Computed values

gas-phase dissociation Rh(OMe)2⁻ (rearranged) → Rh(OMe) + OCH3⁻ / ωB97M-V//ωB97X-D3(BJ) (remark: not checked against measurements) / 0 K dissociation energy 3.21 eV
the gas-phase dissociation Rh(acac)(C2H4)⁺ → Rh(C2H4) + acac⁺ (rearranged), acac: acetylacetonato / ωB97M-V//ωB97X-D3(BJ) (remark: not checked against measurements) / 0 K dissociation energy 4.64 eV
anion dissociation (SCl3⁻ → SCl2 + Cl⁻, gas phase) / ωB97M-V//ωB97X-D3(BJ) (remark: not checked against measurements) / 0 K dissociation energy 1.00 eV
the gas-phase dissociation Nb(NtBu)(OH)⁻ → Nb(NtBu) + OH⁻ / ωB97M-V//ωB97X-D3(BJ) (remark: not checked against measurements; a ground state's spin is unsure) / 0 K dissociation energy 4.05 eV
gas-phase dissociation In(EtCp)Me⁻ (rearranged) → InMe + EtCp⁻ / ωB97M-V//ωB97X-D3(BJ) (remark: not checked against measurements) / 0 K dissociation energy 1.23 eV
gas-phase dissociation Zr(NH2)3(NMe2)⁻ → Zr(NH2)3 + NMe2⁻ / ωB97M-V//ωB97X-D3(BJ) (remark: not checked against measurements; more diffuse functions might bind the anion more; the ion is at best metastable) / 0 K dissociation energy 2.67 eV
formation of the F⁺ fragment ion from gaseous BrF5⁺ by neutral loss of BrF4 / ωB97M-V//ωB97X-D3(BJ) (remark: not checked against measurements) / 0 K dissociation energy 6.89 eV
gas-phase dissociation AlCl(NHMe)⁻ → Al(NHMe) + Cl⁻ / ωB97M-V//ωB97X-D3(BJ) (remark: not checked against measurements) / 0 K dissociation energy 1.44 eV